{"formula": "(110)-oriented Co2Fe3Mn2 surface", "sg": "C2/m, No. 12", "case": "3.8 Å film", "xc": "GGA-PBEsol", "magnetic moment per atom [μ_B/atom]": 1.5}